Calculated properties

polar orthorhombic (Pca21) Hf0.5Zr0.5O2 with Y on 6.25% of the cation sites and W on 3.12% of the cation sites, stress-free, one quasi-random Zr15Hf14Y2WO64 cell, uniform polarization reversal through the tetragonal structure / r2SCAN+rVV10 (remark: not checked against measurements) / ferroelectric switching barrier 46.8 meV per formula unit / ΔE(reversed − initial), same dopant site occupancy -5.7 meV per formula unit / spontaneous polarisation along c, taken as half the switched charge 52.7 μC cm⁻²
Gd-doped polar orthorhombic Hf₀.₅Zr₀.₅O₂ (Pca2₁) with Gd on 12.5% of cation sites and charge-compensating vacancies on 3.12% of O sites, (111) film at 0% biaxial strain, one quasi-random Hf14Zr14Gd4O62 cell, uniform polarization reversal with oxygen crossing the cation planes, through Pbcm / r2SCAN (remark: not checked against measurements) / ferroelectric switching barrier 175.4 meV per formula unit / ΔE(reversed − initial), same dopant site occupancy 26.4 meV per formula unit / spontaneous polarisation along c, taken as half the switched charge 70.2 μC cm⁻²
zinc- and germanium-codoped wurtzite GaN, with 12.5% and 12.5% of cation sites occupied, respectively, stress-free, one quasi-random Ga36Zn6Ge6N48 cell, lowest unconstrained path found for polarization reversal in 48 formula units / r2SCAN+rVV10 (remark: not checked against measurements) / ferroelectric switching barrier 110.7 meV per formula unit
polar orthorhombic (Pca21) ZrO2 with Er on 6.25% of the cation sites and compensating vacancies on 1.56% of the O sites, (111) film at -2% biaxial strain, one quasi-random Zr30Er2O63 cell, uniform polarization reversal through the tetragonal structure / HSE06 on r2SCAN+rVV10 geometries (remark: not checked against measurements) / ferroelectric switching barrier 25.4 meV per formula unit
wurtzite AlN with Hf on 6.25% of the cation sites and compensating vacancies on 2.08% of the cation sites, (0001) film at +1% biaxial strain, one quasi-random Al44Hf3N48 cell, uniform polarization reversal through the layered hexagonal structure / PBEsol (remark: not checked against measurements) / ferroelectric switching barrier 251.7 meV per formula unit / ΔE(reversed − initial), same dopant site occupancy 1.9 meV per formula unit / spontaneous polarisation along c, taken as half the switched charge 122.0 μC cm⁻²
polar orthorhombic (Pca21) Hf0.5Zr0.5O2 with uncompensated vacancies on 1.56% of the O sites, (111) film at -2% biaxial strain, one quasi-random Hf16Zr16O63 cell, uniform polarization reversal with oxygen crossing the cation planes, through Pbcm / r2SCAN+rVV10 (remark: not checked against measurements) / ferroelectric switching barrier 123.2 meV per formula unit / ΔE(reversed − initial), same dopant site occupancy 2.9 meV per formula unit / spontaneous polarisation along c, taken as half the switched charge 64.1 μC cm⁻² / out-of-plane Ps 38.3 μC cm⁻²
strontium- and hafnium-codoped wurtzite AlN, with 4.17% and 4.17% of cation sites occupied, respectively, stress-free, one quasi-random Al44Sr2Hf2N48 cell, uniform polarization reversal through the layered hexagonal structure / r2SCAN+rVV10 (remark: not checked against measurements) / ferroelectric switching barrier 239.2 meV per formula unit / ΔE(reversed − initial), same dopant site occupancy 12.8 meV per formula unit / spontaneous polarisation along c, taken as half the switched charge 128.3 μC cm⁻²
wurtzite-type GaN with gadolinium substituted on 33.3% of the cation sites, (0001) film at -1% biaxial strain, one quasi-random Ga32Gd16N48 cell, lowest unconstrained path found for polarization reversal in 48 formula units / HSE06 on r2SCAN+rVV10 geometries (remark: not checked against measurements; may be too low) / ferroelectric switching barrier 41.8 meV per formula unit
polar orthorhombic (Pca21) HfO2 with S on 3.12% of the anion sites, stress-free, Hf32O62S2 cell, lowest unconstrained path found for polarization reversal in 32 formula units / HSE06 on r2SCAN+rVV10 geometries (remark: not checked against measurements; the saddle is unconfirmed) / ferroelectric switching barrier 42.7 meV per formula unit
Al-doped ferroelectric ZrO₂ (Pca21, 12.5% cation substitution, 3.12% of O sites vacant for charge compensation) with dopants filling adjacent (001) cation planes one after another, stress-free, Zr28Al4O62 cell, lowest unconstrained path found for polarization reversal in 32 formula units / PBEsol (remark: not checked against measurements; the polar phase is strongly distorted) / ferroelectric switching barrier 55.4 meV per formula unit
magnesium- and germanium-codoped wurtzite AlN, with 16.7% and 16.7% of cation sites occupied, respectively, stress-free, one quasi-random Al32Mg8Ge8N48 cell, lowest unconstrained path found for polarization reversal in 48 formula units / r2SCAN+rVV10 (remark: not checked against measurements) / ferroelectric switching barrier 82.1 meV per formula unit
polar orthorhombic (Pca21) ZrO2 with Ga on 6.25% of the cation sites and compensating vacancies on 1.56% of the O sites, (001) film at 0% biaxial strain, one quasi-random Zr30Ga2O63 cell, lowest unconstrained path found for polarization reversal in 32 formula units / HSE06 on r2SCAN+rVV10 geometries (remark: not checked against measurements) / ferroelectric switching barrier 19.6 meV per formula unit
polar orthorhombic (Pca21) Hf0.5Zr0.5O2 with Si on 3.12% of the cation sites and Ce on 3.12% of the cation sites, stress-free, one quasi-random Hf15Zr15SiCeO64 cell, uniform polarization reversal through the tetragonal structure / LDA (remark: not checked against measurements; the tetragonal structure is distorted) / ferroelectric switching barrier 34.7 meV per formula unit / ΔE(reversed − initial), same dopant site occupancy -3.9 meV per formula unit / spontaneous polarisation along c, taken as half the switched charge 51.4 μC cm⁻²
Ca-doped polar orthorhombic Hf₀.₇₅Zr₀.₂₅O₂ (Pca2₁) with Ca on 6.25% of cation sites and charge-compensating vacancies on 3.12% of O sites, stress-free, one quasi-random Hf23Zr7Ca2O62 cell, uniform polarization reversal with oxygen crossing the cation planes, through Pbcm / PBEsol (remark: not checked against measurements) / ferroelectric switching barrier 147.3 meV per formula unit / ΔE(reversed − initial), same dopant site occupancy -2.5 meV per formula unit / spontaneous polarisation along c, taken as half the switched charge 64.1 μC cm⁻²
polar orthorhombic (Pca21) HfO2 with Y on 6.25% of the cation sites and compensating vacancies on 1.56% of the O sites, (111) film at -1% biaxial strain, one quasi-random Hf30Y2O63 cell, uniform polarization reversal through the tetragonal structure / r2SCAN+rVV10 (remark: not checked against measurements) / ferroelectric switching barrier 67.2 meV per formula unit / ΔE(reversed − initial), same dopant site occupancy 19.6 meV per formula unit / spontaneous polarisation along c, taken as half the switched charge 50.7 μC cm⁻² / out-of-plane Ps 29.9 μC cm⁻²
polar orthorhombic (Pca21) HfO2 with Y on 12.5% of the cation sites and compensating vacancies on 3.12% of the O sites, with the dopants clustered on neighbouring sites, stress-free, Hf28Y4O62 cell, uniform polarization reversal with the polar and spacer layers swapping roles / r2SCAN+rVV10 (remark: not checked against measurements) / ferroelectric switching barrier 57.1 meV per formula unit / ΔE(reversed − initial), same dopant site occupancy 44.8 meV per formula unit / spontaneous polarisation along c, taken as half the switched charge 42.5 μC cm⁻²